An O atom (bonded to 1 In, 1 Ga and 2 Zn at 1.87 to 2.26 Å) in amorphous InGaZnO4 (cooled at 270 K/ps) (defect-free, quenched sample 2) was studied in HSE06 on r2SCAN geometries (remark: such values missed their lab check; a learned potential made the glass; the sign means little, as η is near 1), where its ¹⁷O quadrupolar coupling constant C_Q equals -1.35 MHz.